Simulation summary

An O atom (bonded to 1 In and 2 Zn; 3.59 Å from the defect) at an O vacancy holding two H (charge 0; as two H on metals; the missing O was bonded to 3 Ga; nearest metals Ga at 1.6 Å, Ga at 2.1 Å, Ga at 2.8 Å, Ga at 2.9 Å and Zn at 3.3 Å) in InGaZnO4 quenched into the amorphous state at 3 K ps⁻¹ was studied in LAK on r2SCAN geometries (remark: such values missed their lab check; a learned potential made the glass; includes a lasting rearrangement of the glass), where its ¹⁷O quadrupolar coupling constant C_Q equals 3.69 MHz.

An O atom (bonded to 1 In, 1 Ga and 1 Zn; 3.31 Å from the defect) at interstitial H (charge -1; as H on metal; nearest metals Zn at 1.8 Å, In at 1.9 Å, Zn at 2.9 Å, Ga at 3.0 Å and Zn at 3.2 Å) in a-InGaZnO (In:Ga:Zn = 1:1:2) was studied in LAK on r2SCAN geometries (remark: such values missed their lab check; a learned potential made the glass; usually not the lowest form at this charge), where its ¹⁷O quadrupolar coupling constant C_Q equals 4.57 MHz.